DFT results

Compound; Symmetry; Case; Method; Result
La3InO6; Cmc2_1, No. 36; -; HSE06; calculated band gap Eg 4.28 eV
perovskite calcium ferrate(IV); Pnma, No. 62; double counting: following, bands: pbesol, kelvin: 600; PBEsol+DMFT at 600 K, paramagnetic, with an assumed rate for phonons; "paramagnetic ρ_DMFT(600 K) 479 μΩ cm; paramagnetic DMFT Seebeck coefficient at 600 K -3 μV/K"
Na2Sn4O9; P-3c1, No. 165; -; r2SCAN+rVV10; formation energy -1.90 eV/atom
NaAsF6; R-3; -; the Bethe-Salpeter equation for an X-ray absorption spectrum (on r2SCAN's bands); F K-edge XANES first-peak cross section (BSE) 2.02 Mb
Sc4GeTe3; C2/m, No. 12; (101) surface; r2SCAN; surface formation energy 0.55 J/m²
antiperovskite Ca3BiN; Pm-3m, No. 221; -; r2SCANh; calculated band gap Eg 1.19 eV
MgPd5P; P4/mmm, No. 123; -; r2SCAN; formation energy -0.61 eV/atom
Ca3Al2As4; C2/c, No. 15; -; r2SCAN+rVV10; bulk modulus K 56 GPa